With r2SCAN, we obtain for diamond(110) contacted by W an interface energy of 4.24 J/m². Calculations on O-terminated diamond(111) contacted by Hf5Ga3 with r2SCAN yield an interface energy of -5.80 J/m². With r2SCAN, we obtain for C54-TiSi2(111)/Si(001) interface with P substituted for Si (incorporated dose: 1.12x10^14 at/cm2) (remark: an idealized interface; this method failed its lab check) a site energy w.r.t. the main interface site (substitutional, bulk-like Si) of 1.09 eV, a substitutional impurity energy in the seventh atomic plane of silicon, referenced to the principal interface site of 0.97 eV, a solute energy relative to the main interface site (Si site, third atomic layer on the Si side) of 0.59 eV, an energy on the substitutional site in the first atomic layer of Si relative to the main interface site of 0.20 eV, a ΔE(X_Si, layer 2 of C54-TiSi2), referenced to the main interface site of 0.00 eV and a relative energy of the substitutional impurity on the Si site in the third atomic layer of C54-TiSi2, referenced to the main interface site of 0.11 eV. With r2SCAN+rVV10, we obtain for Ca(111) on Ti2N(110) (anti-rutile structure) a W_sep of 1.83 J/m², an interfacial work of adhesion (bounded above by 2γ of the metal) of 1.12 J/m², an angle of contact of 0 deg and an interfacial distance of 2.08 Å. With HSE06+SOC, we obtain for the In0.25Ga0.75As0.375P0.625/Ga0.875Al0.125As interface (substrate: GaAs(001)) a ΔE_c (Ga0.875Al0.125As relative to In0.25Ga0.75As0.375P0.625) of -0.041 eV, a ΔE_v (In0.25Ga0.75As0.375P0.625 relative to Ga0.875Al0.125As) of -0.155 eV, a computed bandgap of In0.25Ga0.75As0.375P0.625 of 1.634 eV and a computed bandgap of Ga0.875Al0.125As of 1.439 eV. With r2SCAN+rVV10, we obtain for I4/mcm CuAl2(211) on Fm-3m CaF2(111) a smallest cross-interface atomic separation of 1.86 Å and an interfacial dipole of 1.48 eV. With r2SCAN+rVV10, we obtain for a film of Pnma Ru2Si(010) on F-43m TiNiSn(110) (remark: this method failed a lab check: work of separation) a W_sep of 4.14 J/m². Calculations on F-43m CdSe(100) on Pbcn Rh2S3(100) with r2SCAN+rVV10 with HSE06 band edges yield a ΔE_v (CdSe relative to Rh2S3) of -0.67 eV and a ΔE_c (CdSe relative to Rh2S3) of -0.42 eV. Calculations on a film of Fm-3m PbS(110) on Pmc21 AlInN2(100) [wurtzite (11-20)] with r2SCAN+rVV10 yield a W_sep of 1.10 J/m², a smallest cross-interface atomic separation of 2.26 Å and an interfacial dipole of -0.92 eV. Calculations on 1L arsenene supported on Ti(0001) with r2SCAN+rVV10 (remark: the sheet didn't stay whole) yield an unrelaxed W_sep of 4.395 J/m², an interlayer distance of 1.925 Å, a contact work function of 4.570 eV and a change in E_vac after adding the 2D layer of -0.119 eV. Calculations on a CoTc electrode on a-HfO2 with r2SCAN (remark: a learned potential made the glass; this method failed a lab check: effective work function on HfO₂) yield an effective work function of 4.210 eV. Calculations on the SrTiO3/SrTi0.5Hf0.5O3 interface (substrate: SrTiO3(001)) with a dielectric-dependent hybrid+SOC (remark: this method failed a lab check: barrier for electrons) yield a ΔE_c (SrTi0.5Hf0.5O3 relative to SrTiO3) of 0.869 eV. With r2SCAN+rVV10 with HSE06 band edges, we obtain for a Pnma CaZrO3(010)/P4/nmm SrTiN2(001) stack a ΔE_v (CaZrO3 relative to SrTiN2) of -1.62 eV and a ΔE_c (CaZrO3 relative to SrTiN2) of 2.10 eV. With r2SCAN+rVV10, we obtain for a film of P21/m TaSe3(10-1) on I4/mmm Ba2ZnN2(101) a smallest cross-interface atomic separation of 3.28 Å and an interfacial dipole of 3.68 eV. With r2SCAN+rVV10, we obtain for a film of R-3c AlF3(0001) on I4122 CdAs2(100) a W_sep of 0.67 J/m², a smallest cross-interface atomic separation of 2.21 Å and an interfacial dipole of 3.00 eV. With r2SCAN+rVV10 with HSE06 band edges, we obtain for Pd(001) on HfO2(210) (polar orthorhombic hafnia structure) an n-type SBH of 3.31 eV. With r2SCAN+rVV10, we obtain for a film of Fm-3m CaF2(110) on P4/nmm PrOI(001) a W_sep of 0.21 J/m², a smallest cross-interface atomic separation of 3.35 Å and an interfacial dipole of -0.04 eV. With HSE06+SOC, we obtain for the GaP/Al0.8125In0.1875P interface (substrate: GaP(001)) a ΔE_c (Al0.8125In0.1875P relative to GaP) of -0.531 eV, a ΔE_v (GaP relative to Al0.8125In0.1875P) of 0.385 eV, a computed bandgap of GaP of 2.218 eV and a computed bandgap of Al0.8125In0.1875P of 2.072 eV. Calculations on R-3m Bi4Se3(0001) on Cmcm BaPdS2(110) with r2SCAN+rVV10 yield a smallest cross-interface atomic separation of 3.28 Å and an interfacial dipole of 0.96 eV. With r2SCAN, we obtain for a crystalline Ta3Pt electrode on a-Al2O3, with 2 interfacial O atoms per nm² (remark: a learned potential made the glass; this method failed its lab check) an effective work function of 4.248 eV. Calculations on Os on Ga2AsP(110) with r2SCAN with HSE06 band edges (remark: this method failed a lab check: a barrier's change between two contacts on one III–V crystal; this method failed a lab check: a barrier's change between two nitrides or other such compounds on Si or Ge) yield an n-type SBH of 0.91 eV and a p-type SBH of 0.89 eV. Calculations on Mo on GaN(10-10) with r2SCAN with HSE06 band edges (remark: this method failed its lab check) yield an n-type SBH of 0.92 eV and a p-type SBH of 2.23 eV. Calculations on a film of P6/mmm LaCu2(10-10) on P213 PtAl(110) with r2SCAN+rVV10 yield a W_sep of 3.54 J/m², a smallest cross-interface atomic separation of 2.35 Å and a contact potential of -0.74 eV. Calculations on a Pnma MoO3(100)/F-43m AlP(110) stack with r2SCAN+rVV10 with HSE06 band edges yield a ΔE_v (MoO3 relative to AlP) of -2.02 eV and a ΔE_c (MoO3 relative to AlP) of -1.09 eV.